Q: What does PBEsol give for amorphous solid W65C35 (amorphized by a melt-quench cycle) (remark: some light atoms bonded to each other; a learned potential made the glass)?
A: The minimum C–C nearest-neighbour separation is 1.43 Å, the C–W distance of closest approach is 1.97 Å and the minimum W–W nearest-neighbour separation is 2.48 Å.

Task: estimate the PBEsol result for randomly distributed C_N substitutional defects in tantalum nitride (P-6m2, #187) (24% of N sites, equivalent to 11.8 per 100 total lattice sites).
Answer: d_min(C–C) 2.86 Å, closest C···N contact 2.84 Å, closest C···Ta contact 2.20 Å, d_min(N–N) 2.84 Å, closest N···Ta contact 2.20 Å and d_min(Ta–Ta) 2.83 Å

Task: estimate the PBEsol result for randomly distributed C_Si substitutional defects in nickel monosilicide (Pnma, #62) (6% of Si sites, equivalent to 3.1 per 100 total lattice sites).
Answer: d_min(C–C) 3.00 Å, closest C···Si contact 2.22 Å, closest C···Ni contact 1.89 Å, d_min(Si–Si) 2.56 Å, closest Si···Ni contact 2.20 Å and d_min(Ni–Ni) 2.41 Å

Task: estimate the PBEsol result for randomly distributed C interstitials in titanium (P6_3/mmc, #194) (6.2 defects per 100 lattice sites).
Answer: d_min(C–C) 2.97 Å, closest C···Ti contact 2.06 Å and d_min(Ti–Ti) 2.76 Å

Q: What does PBEsol give for amorphous solid Ta54Al36C10 (amorphized by a melt-quench cycle) (remark: a learned potential made the glass)?
A: The minimum C–C nearest-neighbour separation is 2.71 Å, the C–Al distance of closest approach is 1.91 Å, the C–Ta distance of closest approach is 2.06 Å, the minimum Al–Al nearest-neighbour separation is 2.43 Å, the Al–Ta distance of closest approach is 2.53 Å and the minimum Ta–Ta nearest-neighbour separation is 2.56 Å.

Task: estimate the PBEsol result for randomly distributed C interstitials in copper (Fm-3m, #225) (12.0 defects per 100 lattice sites).
Answer: d_min(C–C) 2.50 Å, closest C···Cu contact 1.86 Å and d_min(Cu–Cu) 2.42 Å

Q: What does PBEsol give for randomly placed interstitial C atoms in RuAl (Pm-3m) (2.8 per 100 lattice sites)?
A: The d_min(C–C) is 3.03 Å, the closest C···Al contact is 1.88 Å, the closest C···Ru contact is 1.97 Å, the d_min(Al–Al) is 2.38 Å, the closest Al···Ru contact is 2.39 Å and the d_min(Ru–Ru) is 2.81 Å.